Crystal  Space group  Method  Result
RhW₂B₂  Immm, No. 71  DFT (r2SCAN)  modulus of rigidity 182 GPa; Young modulus 463 GPa; Poisson's ratio σ 0.27; theoretical density 14.7 g/cc; bulk modulus of elasticity 339 GPa; A^U 0.47
C₁₈H₁₄Cl₂N₂Zn  P1̄, No. 2  r2SCAN+rVV10 shifted to the HSE06 gap  static index of refraction (electronic only) 1.87; ion-clamped dielectric constant 3.48; RI at 589 nm 1.94; long-wavelength Δn 0.299; birefringence at 589 nm 0.352; Abbe number 15